| compound | space group | theory | result |
|---|---|---|---|
| tetragonal BaCoNiP2 | No. 119 | DFT-r2SCAN | mean Bader charge on barium atoms 1.30 e; mean Bader charge on cobalt atoms 0.26 e; mean Bader charge on nickel atoms 0.10 e; mean Bader charge on phosphorus atoms -0.84 e |
| theta-Ni2Si | No. 194 | DFT-r2SCAN | mean Bader charge on nickel atoms -0.30 e; mean Bader charge on silicon atoms 0.60 e |